With r²SCAN, we obtain for NdS2 [#14] a compression modulus of 80 GPa.
Calculations on Zr6ON2 [#58] with r²SCAN yield a compression modulus of 164 GPa.
Calculations on SrPdAg4 [#187] with r²SCAN yield a compression modulus of 80 GPa.
Calculations on Sr4MgZn3 [#123] with r²SCAN yield a compression modulus of 25 GPa.
With r²SCAN, we obtain for Sc2ZrCu9 [#166] a compression modulus of 134 GPa.
Calculations on MoFe4Pt [#216] with r²SCAN yield a compression modulus of 194 GPa.
Calculations on Ti3Co2Au3 [P-62m] with r²SCAN yield a compression modulus of 157 GPa.
With r²SCAN, we obtain for Y2Cu2In3 [#12] a compression modulus of 79 GPa.
Calculations on Ca5Rh2 [C2/c] with r²SCAN yield a compression modulus of 37 GPa.
Calculations on La3Fe4Ga4 [#217] with r²SCAN yield a compression modulus of 75 GPa.
With r2SCAN+rVV10, we obtain for C9H16N3O2P [#4] a compression modulus of 14 GPa.
Calculations on V6MoIr [#38] with r²SCAN yield a compression modulus of 235 GPa.
Calculations on CuPtF6 [P-1] with r²SCAN yield a compression modulus of 46 GPa.
With r²SCAN, we obtain for Ti2NbSnN [#63] a compression modulus of 157 GPa.
Calculations on Rh2Zn [#8] with r²SCAN yield a compression modulus of 216 GPa.
With r²SCAN, we obtain for Ag4Zn2Al [#65] a compression modulus of 95 GPa.